DFT results

the product complex for the gas-phase ligand-exchange reaction MoF6 + Ga(CH3)3 → Mo(CH3)F5 + Ga(CH3)2F (multiplicity: singlet) was studied in ωB97M-V//ωB97X-D3(BJ) (remark: not checked against measurements), where its enthalpy at 298 K relative to the separated reactants equals -124.4 kJ/mol. Within r2SCAN on HSE06 geometries, the Sr_Hf-Sr_Hf complex in o-hafnium dioxide in No. 29 (charge -1, spin 1/2, about C1 symmetry, nucleus: Hf with 7 O at 2.04 to 2.22 Å, 2.1 Å from the atom with the most spin) (remark: the electron may be partly the host's own; the isotropic part lacks core polarization) is found to have an isotropic ¹⁷⁷Hf hyperfine coupling a of -21.7 MHz and an axial ¹⁷⁷Hf hyperfine coupling b (A∥ = a + 2b) of 1.05 MHz. A surface In atom (bonded to 3 As, and to I of the adsorbate; 0.3 Å below the adsorbate-free surface's top heavy atom) beside reacted SiH2I2 (split into H2ISi (on As) and I (on In)) on bare In0.5Ga0.5As(110) surface (surface coverage 0.69 nm⁻²) was studied in r2SCAN on r2SCAN+rVV10 geometries (remark: the alloy is an ordered stand-in; other products may be lower), where its Bader charge of In (ground state) equals 0.88 e and its Bader charge of In (with the core hole, counting its charge) equals 0.97 e. The reaction O-SiF3* + H2O → O-SiF2(OH)* + HF (co-reactant's ligand exchange; following O-H* + SiF4 → O-SiF3* + HF; the grafted Si is bonded to one O of the surface) on α-cristobalite SiO2(101) surface with 4.9 single silanol groups/nm² (cell area 1.63 nm²) was studied in transition-state theory on HSE06-D3(BJ)//r2SCAN+rVV10 with a ωB97M-V cluster correction (remark: r2SCAN+rVV10 missed its lab check on barriers; a higher saddle may lie on the way), where its log10 of the rate of crossing the barrier in s⁻¹ (from the gas at 1 Torr, per free site, 100 °C) equals -1.7, its log10 of the rate of crossing the barrier in s⁻¹ (from the gas at 1 Torr, per free site, 200 °C) equals -1.3, its log10 of the rate of crossing the barrier in s⁻¹ (from the gas at 1 Torr, per free site, 300 °C) equals -1.0, its log10 of the rate of crossing the barrier in s⁻¹ (from the gas at 1 Torr, per free site, 400 °C) equals -0.8, its log10 of the rate constant of crossing the barrier in s⁻¹ (from the adsorbed state, 100 °C) equals 0.2 and its log10 of the rate constant of crossing the barrier in s⁻¹ (from the adsorbed state, 200 °C) equals 2.5. Within PBEsol, interstitial Pd in Si2N2O in Cmc21 (in the lowest form on its migration path) (remark: a rival form or path lies close; not checked against measurements) is found to have a relaxation volume (charge +1, Fermi level at the valence band top) of -1.5 Å³ and a relaxation volume (charge +1, Fermi level at the conduction band bottom) of 8.9 Å³. a cluster of 6 Fe atoms on a MoTe2 monolayer (lowest-energy geometry found, no chemical reaction with the support) was studied in r2SCAN+rVV10 (remark: this method missed its lab check; a larger cell may hold a lower, longer shape), where its energy per atom relative to the bulk metal equals 2.03 eV and its binding energy per atom against free atoms (positive if bound) equals 2.85 eV. Within HSE06 (partly with r2SCAN force constants) + T-matrix, the O vacancy in α-aluminium oxide (net charge +2 e) (remark: not checked against measurements; the defect's scattering is probably a little low; a charged defect's resonance can depend on the cell's size; a lower structure may have been missed; this charge state may not be the stable one) is found to have a lowest resonant phonon-scattering frequency (sharp or broad, from the scattering phase shifts) of 8.8 THz. Within r²SCAN, an O atom (bonded to 3 Ga; 2.73 Å from the defect) at an O vacancy (charge +2; the missing O was bonded to 1 In and 3 Ga; nearest metals Ga at 2.2 Å, Ga at 2.3 Å, Ga at 2.3 Å, In at 2.7 Å and Ga at 3.0 Å) in indium gallium oxide (amorphous, 1 In per 1 Ga) (remark: such values missed their lab check; a learned potential made the glass) is found to have a quadrupole coupling C_Q of ¹⁷O of 6.13 MHz and a field-gradient asymmetry η of 0.19.